DFT results

tetragonal LaOBiTe₂ [P4/nmm] | PBE+D3(BJ) (remark: doubtful) | average electron effective mass 0.17 m₀